First-principles data

SiO2 on Si(001) (model 2), O atom (bonded to 2 Si at 1.63 to 1.65 Å with an angle of 157°; 4.6 Å from the defect's centre; 0.5 Å into the amorphous SiO2 from the interface) at a regular Si-Si bond with added 2 F (charge 0; 1.1 Å into the Si from the interface) in a stack by HSE06 (remark: one small model of the interface) → q_IAO(O) in the ground state -0.90 e
HfO2/SiO2 on Si(001) (model 2), O atom (bonded to 2 Si at 1.63 Å with an angle of 151°; 0.2 Å into the Si from the Si/SiO2 interface at the channel's lower face) in a stack by HSE06 (remark: one small model of the interface) → q_IAO(O) in the ground state -0.90 e